Within r2SCAN+rVV10, tetragonal (P42/nmc) ZrO2 with Al on 12.5% of the cation sites and compensating vacancies on 3.12% of the O sites (clamped to the polar phase's (001) plane at 0% biaxial strain, in its own lowest orientation, one quasi-random Zr28Al4O62 cell) (remark: the tetragonal cell is distorted, and is tetragonal only on average) is found to have a mean BEC of Al of 3.18 e, a mean BEC of Zr of 5.27 e and a mean BEC of O of -2.58 e.